First-principles data

Compound & Symmetry & System & Functional & Theoretical largest energy gap near the Fermi level [eV] & Theoretical energy separation between the highest filled and lowest empty states [eV] \\
\hline
InGa6AlN8 & P3m1 & neutral N vacancy (site 3 of 8), 48-atom cell & DFT (PBEsol) & 0.805 & 0.000 \\
monoclinic Mg$_3$In$_2$SnO$_8$ & Cm & - & HSE06 hybrid DFT & 3.020 & 3.020 \\